Calculated properties

Compound	Space group	Method	Remark	Result
GaRhTiMg	F4̄3m	r²SCAN	signs depend on the cell's orientation	piezoelectric strain constant d14 -6.3 pC/N
ordered ZnTe₀.₅Se₀.₅	Cm	r2SCAN+rVV10 and r2SCAN	signs depend on the cell's orientation	piezoelectric strain constant d31 -0.1 pC/N; piezoelectric strain constant d32 0.3 pC/N; piezoelectric strain constant d33 0.0 pC/N; piezoelectric strain constant d35 0.4 pC/N
kesterite Cu2ZnGeS4	I-4	r²SCAN	signs depend on the cell's orientation	piezoelectric strain constant d14 -2.0 pC/N; piezoelectric strain constant d15 -0.5 pC/N; piezoelectric strain constant d31 -0.9 pC/N; piezoelectric strain constant d36 -1.8 pC/N
ordered Sr₀.₅Ca₀.₅AlSiN₃	P1	r²SCAN	signs depend on the cell's orientation	piezoelectric strain constant d31 1.3 pC/N; piezoelectric strain constant d32 -0.5 pC/N; piezoelectric strain constant d33 -2.4 pC/N; piezoelectric strain constant d34 0.0 pC/N; piezoelectric strain constant d35 -4.3 pC/N; piezoelectric strain constant d36 3.8 pC/N
ordered CdSe₀.₇₅S₀.₂₅	Pmn2₁	r2SCAN+rVV10 and r2SCAN	signs depend on the cell's orientation	piezoelectric strain constant d15 13.1 pC/N; piezoelectric strain constant d24 13.3 pC/N; piezoelectric strain constant d31 4.5 pC/N; piezoelectric strain constant d32 4.6 pC/N; piezoelectric strain constant d33 -8.6 pC/N
Ga₂GeS	I4̄2d	r²SCAN	signs depend on the cell's orientation	piezoelectric strain constant d14 9.5 pC/N; piezoelectric strain constant d36 7.3 pC/N
Al2SbAs	P-4m2	r2SCAN+rVV10 and r2SCAN	signs depend on the cell's orientation	piezoelectric strain constant d15 -1.8 pC/N; piezoelectric strain constant d31 -0.9 pC/N
chalcopyrite LiInTe2	I-42d	r2SCAN+rVV10 and r2SCAN	signs depend on the cell's orientation	piezoelectric strain constant d14 3.8 pC/N; piezoelectric strain constant d36 4.7 pC/N
MgMnO₅P	Cc	r2SCAN+U and HSE06	signs depend on the cell's orientation	piezoelectric strain constant d11 -4.5 pC/N; piezoelectric strain constant d12 0.5 pC/N; piezoelectric strain constant d13 1.5 pC/N; piezoelectric strain constant d15 0.8 pC/N; piezoelectric strain constant d24 -4.8 pC/N; piezoelectric strain constant d26 1.0 pC/N
Hg2CdS3	Cc	r2SCAN+rVV10 and r2SCAN	signs depend on the cell's orientation	piezoelectric strain constant d31 8.0 pC/N; piezoelectric strain constant d32 8.5 pC/N; piezoelectric strain constant d33 -16.4 pC/N; piezoelectric strain constant d35 -0.4 pC/N
Sr2NbWN5	Cmc21	r²SCAN	signs depend on the cell's orientation	piezoelectric strain constant d15 2.6 pC/N; piezoelectric strain constant d24 2.7 pC/N; piezoelectric strain constant d31 -3.7 pC/N; piezoelectric strain constant d32 2.7 pC/N; piezoelectric strain constant d33 1.6 pC/N
WZn₂SrN₄	I4̄2m	r²SCAN	signs depend on the cell's orientation	piezoelectric strain constant d14 -3.9 pC/N; piezoelectric strain constant d36 -7.1 pC/N